Simulation summary

Formula & Space group & System & Theory & ΔH_f [eV atom⁻¹] & measured \\
\hline
rhombohedral ordered RuGe₀.₄₃₇₅Si₀.₅₆₂₅ & R3 & - & r²SCAN & -0.5 & - \\
monoclinic Ag₂CuF₈ & P2₁/c & - & r²SCAN & -1.4 & - \\
hexagonal HgTiS₂ & P6₃/mmc & - & r²SCAN & -1.1 & - \\
Ruddlesden-Popper Ba2ZrO4 & I4/mmm & - & r²SCAN & -3.4 & - \\
trigonal CoSc₂Ta₃O₆F₁₂ & P-3 & - & r2SCAN+rVV10 & -3.4 & - \\
rhombohedral CaFe₃Ti₄O₁₂ & R3 & - & HSE & -2.7 & - \\
SrTa3O8 & Cmmm & - & r²SCAN & -3.1 & - \\
monoclinic TaW₃O₁₂(NO₂) & C2 & - & r2SCAN+U & -2.0 & - \\
orthorhombic Ni₂GaGe & Pmm2 & no spin & r²SCAN & -0.3 & - \\
orthorhombic ordered Mg₀.₅Cd₀.₅As₂ & F222 & - & r2SCAN+rVV10 & -0.3 & - \\
CuAu-ordered Ga₀.₅Al₀.₅N & - & - & r²SCAN & -1.1 & - \\
ZnGa2GeN4 & Pmn21 & - & r2SCAN+rVV10 & -0.6 & - \\
Mo2Os7C & P-6m2 & - & r²SCAN & 0.0 & - \\
tetragonal WO₃ & I4₁md & - & r2SCAN+U & -2.2 & WO3 (P21/c): formation enthalpy = -842.91 kJ/mol, or -2.184 eV/atom (single crystal, 298.15 K, bomb calorimetry) \\
rhombohedral AlSi₃C₃N & R3m & - & r2SCAN+rVV10 & -0.6 & - \\
CsCuO & Cmcm & - & r2SCAN+U & -1.1 & - \\